Calculated properties

Within PET-MAD-S 1.6 (machine-learned potential), LiLaW2Se8 in I-4, #82 is found to have a lowest optical phonon at the zone centre (negative if imaginary) of -63.59 cm⁻¹. Pb2ZrTiO6 in P4mm, #99 (biaxially strained by -0.5% in the (001) plane) was studied in DFT (LDA), where its hole mass (harmonic mean over directions) equals 0.483 m_e, its energy relative to the unstrained cell equals 0.488 meV/atom and its mean in-plane stress, positive in tension equals -1.044 GPa. Within WC, Mg3ZnO4 in Pm-3m, #221 (remark: doubtful: it includes the strain energy of another functional's geometry) is found to have an energy relative to the C2/m structure of -1.42 meV/atom. Within DFT-PBE, LaLuAl2O6 in P-3m1, #164 is found to have a density of 6.142 g/cm³, a mean distance to the nearest neighbour of 1.952 Å, a lattice constant a of 3.559 Å, a lattice constant c of 11.43 Å and a mean distance from the La site to its 6 nearest neighbours of 2.369 Å.